Computed values

Task: estimate the RPBE//rev-vdW-DF2 result for BH3(ads) on (CH3)3CN-precovered Mo(321) with a (CH3)3CN areal density of 3.0 × 10^14 cm⁻² (slab area 1.67 × 10⁻¹⁴ cm² per cell) (remark: the same calculation in rev-vdW-DF2 missed its lab check on clean surfaces; the layer rearranges into a lower form than its reference; the search may have missed a lower arrangement of the layer).
Answer: energy of adsorption (negative = exothermic) -2.35 eV

Task: estimate the HSE06 result for O vacancy with 2 added H atoms near the monoclinic HfO2(001)/amorphous SiO2 interface (d = 2.5 Å from interface 1 into m-HfO2) (remark: one site in one model; this method missed its lab check).
Answer: thermodynamic transition level ε(+2/0) referenced to the valence band maximum of monoclinic HfO2 3.65 eV and thermodynamic transition level ε(0/-2) referenced to the valence band maximum of monoclinic HfO2 5.20 eV

Q: What does RPBE give for diffusion of the pair of substitutional W and a vacancy on Ti sites along the (131) twin boundary in C54 TiSi2 (with a the shortest axis and c the longest) (remark: not checked against measurements; a lower path may exist)?
A: The migration barrier along [10-1] is 4.53 eV, the minimum migration barrier over directions, relative to the bulk value is -0.65 eV and the migration barrier in the easiest direction minus the bulk's, plus the segregation energy is -1.66 eV.

Q: What does HSE06 give for the Ti_Al–O_N complex in aluminum nitride (q = +1, S = 1/2, approximate Cs symmetry)?
A: The summed spin population Σρ(Al) is 0.04 electrons, the summed spin population Σρ(N) is 0.04 electrons, the summed spin population Σρ(O) is 0.03 electrons and the summed spin population Σρ(Ti) is 0.89 electrons.

Q: What does r2SCAN ΔSCF on HSE06 geometries give for a Zn atom (bonded to 2 O at 1.95 to 1.97 Å and 1 Ga at 2.40 Å; 1.6 Å from the defect's centre; 0.6 Å into the amorphous InGaZn4O7 from the interface) at an O vacancy (charge 0; 2.0 Å into the amorphous InGaZn4O7 from the interface) in a stack of a-HfO2/a-InGaZn4O7 stack (remark: atoms' shifts narrowly missed their lab check; one small model of the interface; includes a wider rearrangement of the stack; atoms move off their sites)?
A: The ΔEB(Zn 2p) referenced to the average line position inside the a-InGaZn4O7 layer without the defect is 0.17 eV.

Q: What does transition-state theory on PBEsol with r2SCAN+rVV10's prefactor give for a single Mo adatom at a B step (with a triangular microfacet) of Mg(0001) (remark: the same calculation in r2SCAN+rVV10 missed its lab check on barriers; the adatom is metastable, as it's lower once it enters or rearranges the surface; functionals disagree on its spin; only a scale, as the barrier is under 3 kT)?
A: The edge-diffusion jump rate per path along the base of the step at 400 °C is 9.7e+10 s⁻¹.

Q: What does r²SCAN give for an In atom (bonded to 5 O; 4.00 Å from the defect) at an O vacancy with one H 2.5 Å away (charge -1; as H on metal; the missing O was bonded to 3 In; the metals nearest to the vacant site are In at 1.9 Å, In at 2.2 Å, In at 2.4 Å, In at 2.5 Å and Ga at 3.6 Å) in amorphous InGaZnO_x (In/Ga/Zn molar ratio 5/1/6) (remark: not checked against measurements; a learned potential made the glass; it may ionize in a larger cell; metals trap two of the electrons, and in HSE06 such forms are almost never as stable as charge +1; includes a lasting rearrangement of the glass; without the cell's charged background, about 0.2 eV higher per unit of positive charge; with the core hole its sign may differ)?
A: The initial-state In 1s binding energy relative to the average for indium in the defect-free film is 0.59 eV and the defect-induced initial-state shift in the In 1s binding energy of the same atom is 0.08 eV.

Q: What does ωB97M-V/C-PCM//B3LYP-D4 give for the aqueous cleavage of the Si-O bond of Si(OH)-O at a bridgehead of the cage Si(OSiH2O)3SiH (a cluster model of SiO2) by water (helped by H3PO4) (3 additional explicit H₂O, etchant at 1 mol L⁻¹, associative reaction path) (remark: this method missed its lab check; the change with temperature is unreliable)?
A: The log10 of the reaction rate per bond in 1/s from the Eyring equation at 80 °C with 1 M etchant is -4.5 and the log10 of the reaction rate per bond in 1/s from the Eyring equation at 160 °C with 1 M etchant is -3.5.